With HSE06 ΔSCF on r2SCAN+rVV10 geometries, we obtain for a Si atom (in C5H13OSi; bonded to O and 2 C, and to O of the surface) of the adsorbed product of the step O-SiMe2(NMe2)* + iPrOH → O-SiMe2(OiPr)* + HNMe2 (earlier: SiMe2(NMe2)2 binds at O-H and loses NMe2 as HNMe2) on (101)-oriented α-cristobalite SiO2 with a single-silanol surface concentration of 4.9 × 10¹⁴ cm⁻² (coverage = 0.61/nm2) (remark: not checked against measurements; the product may have lower forms) a ΔBE(Si 2p3/2) relative to Si bound to 2 N and 2 C in BDMADMS vapor of 1.63 eV.